{"compound": "NiAsO3", "space_group": "P1", "method": "r2SCAN+U", "volume [Å³/atom]": 12.0}
{"compound": "TiNiPt6", "space_group": "P4/mmm", "system": "(1 1 2) surface", "method": "r2SCAN", "workfunction [eV]": 5.26}